Simulation summary

According to PET-OMat-S (machine-learned potential), tetragonal VNi$_2$Ga [I4/mmm] (remark: doubtful: it relaxed to a cell whose proportions differ from the given one's by over 8%) has a single-crystal elastic constant C44 of 100.7 GPa, a ν (Hill average) of 0.409, a polycrystalline longitudinal sound velocity of 5.276 km s⁻¹, a S-wave velocity of the polycrystalline material of 2.070 km s⁻¹ and a Θ$_D$ (elastic) of 304.0 K.